Q: What does binary-encounter-Bethe (BEB) theory on Hartree-Fock orbitals with an ωB97M-V threshold give for gaseous Mo(PhEt)(CO)3 (name: tricarbonyl(ethylbenzene)molybdenum) (remark: not checked against measurements; Hartree-Fock's electronic state may differ from DFT's)?
A: The k$_{iz}$ (Maxwellian, T$_e$ = 2 eV) is 1.8e-15 m³/s, the k$_{iz}$ (Maxwellian, T$_e$ = 3 eV) is 9.4e-15 m³/s, the k$_{iz}$ (Maxwellian, T$_e$ = 5 eV) is 4.6e-14 m³/s and the k$_{iz}$ (Maxwellian, T$_e$ = 10 eV) is 2.1e-13 m³/s.

Q: What does binary-encounter-Bethe (BEB) theory on Hartree-Fock orbitals with an ωB97M-V threshold give for gaseous Ti(SiH3)(OMe)3 (name: trimethoxo(silyl)titanium) (remark: not checked against measurements; Hartree-Fock's electronic state may differ from DFT's)?
A: The k$_{iz}$ (Maxwellian, T$_e$ = 2 eV) is 4.9e-16 m³/s, the k$_{iz}$ (Maxwellian, T$_e$ = 3 eV) is 3.7e-15 m³/s, the k$_{iz}$ (Maxwellian, T$_e$ = 5 eV) is 2.4e-14 m³/s and the k$_{iz}$ (Maxwellian, T$_e$ = 10 eV) is 1.3e-13 m³/s.